Simulation summary

* MgMnSSe (R3m): PBE (remark: not the ground state) magnetic moment per atom 1.25 μB/atom